DFT results

Within ωB97X-D3(BJ), the transition state of the gas-phase silylation NbF5 + Si2Cl6 → Nb(SiCl3)F4 + SiCl3F (singlet path) is found to have a breaking niobium–fluorine bond distance of 2.21 Å, a Mayer bond index of the breaking Nb···F bond of 0.26, a length of the Si-Si bond being cleaved of 2.57 Å, a MBO of the breaking Si–Si bond of 0.62, a length of the forming Nb–Si bond of 3.16 Å and a Mayer bond order of the forming Nb-Si bond of 0.21.
Within ωB97X-D3(BJ), the gas-phase reaction of NbF5 with Al(N(CH3)2)3 giving Nb(N(CH3)2)F4 and Al(N(CH3)2)2F by ligand exchange is found to have a Nb–F interatomic distance for the bond that reacts in the first reactant of 1.87 Å, a first-reactant Mayer bond order for the Nb–F bond that undergoes reaction of 0.93, a q(Nb) (Hirshfeld, reactant 1) of 1.16 e, a length of the aluminum–nitrogen bond that reacts in the second reactant of 1.78 Å, a Mayer bond index for the Al-N bond that reacts in the second reactant of 1.11 and a charge on the aluminum centre in the second reactant by Hirshfeld partitioning of 0.58 e.
the exit-channel complex of the gas-phase NbF5 + AlH(CH3)2 → NbHF4 + Al(CH3)2F ligand exchange (calculated as a singlet) was studied in ωB97X-D3(BJ), where its Nb–F distance (bond broken in the reaction) equals 2.10 Å, its MBO(Nb–F) for the bond broken during the reaction equals 0.39, its Al–H distance (bond broken in the reaction) equals 3.98 Å, its MBO(Al–H) for the bond broken during the reaction equals 0.00, its Nb-H bond distance (bond that forms during the reaction) equals 1.72 Å and its Nb-H MBO (bond formed on reaction) equals 0.98.
Within ωB97X-D3(BJ), the TS of the protolysis NbF5(g) + HI(g) → NbF4I(g) + HF(g) (on the singlet surface) is found to have a breaking niobium–fluorine bond distance of 2.05 Å, a Mayer bond index of the breaking Nb···F bond of 0.52, a breaking hydrogen–iodine bond distance of 1.81 Å, a Mayer bond index of the breaking H···I bond of 0.59, a length of the forming Nb–I bond of 2.93 Å and a Mayer bond order of the forming Nb-I bond of 0.63.